At the r2SCAN+rVV10 level, GeCl4 in P21/c shows an electric field gradient V_zz at Ge of -0.21 ×10²¹ V/m², an asymmetry parameter η of the Ge EFG tensor of 0.98, an absolute value of the nuclear quadrupole coupling constant of germanium of 1.02 MHz and a highest NQR transition frequency for Ge of 0.156 MHz.
According to r2SCAN, orthorhombic K2B4O5(OH)4 in Pbcn has a hole effective mass along [100] of 13 m_0, a hole effective mass along the c axis of 20 m_0 and a hole effective mass along the b axis of 26 m_0.
At the r2SCAN level, orthorhombic YZr2NiCu2Al3 in Amm2 shows a first-neighbor distance r(Cu–Al) of 2.49 Å, a first-neighbor distance r(Ni–Al) of 2.50 Å, a first-neighbor distance r(Zr–Ni) of 2.66 Å and a first-neighbor distance r(Y–Ni) of 2.81 Å.
At the r2SCAN+U+rVV10 level, triclinic K4MnRu4(CO3)8·8H2O in P-1 shows an electric field gradient V_zz at Mn of -2.38 ×10²¹ V/m², an asymmetry parameter η of the Mn EFG tensor of 0.63, an absolute value of the nuclear quadrupole coupling constant of manganese of 19.0 MHz and a highest NQR transition frequency for Mn of 5.34 MHz.